Compound; Symmetry; Case; Theory; Remark; Result
hexagonal CeZnGe; P6₃/mmc; -; HSE06; doubtful; E_f -1.0 eV/atom
rhombohedral W₂CoAl₃; R-3m; ε_biax = +3% in the (0001) plane; PET-OMAD-S (machine-learned potential); -; V/N 14 Å³/atom